Computed values

With DFT (r2SCAN), we obtain for BaSrLa2Au8 (Immm) a V/N of 25.8 Å3/atom. Calculations on K2CdSnS4 (I-4) (at 2 GPa) with DFT (r2SCAN) yield a relative volume variation of -7.546 %. Calculations on NbSn2 (I4/mcm) with PBEsol+DMFT yield a largest long-lived d-shell local moment in the paramagnetic state of 0.165 μ_B, an instantaneous d-shell moment (maximum over sites) of 1.748 μ_B and a quasiparticle mass enhancement of 1.101. Calculations on 1T-hafnium diselenide with PET-OMAD-S+D3(BJ) (machine-learned potential) yield a V/N of 22.5 Å3/atom. Calculations on WRuIrCo (Pmmm) with DFT (PBEsol) (remark: without LO-TO splitting) yield a highest Γ-point phonon frequency of 219 1/cm. Calculations on Li2BeSiSe4 (I-4) with DFT (PBEsol) yield a static ε_r of 7.9. With DFT (PBEsol), we obtain for MgPtTe (F-43m) a ρ(300 K) of 28.8 μΩ-cm. Calculations on TaRhPtMn (I-4m2) with DFT (r2SCAN) yield a net magnetic moment μ of 0.00 μ_B/atom.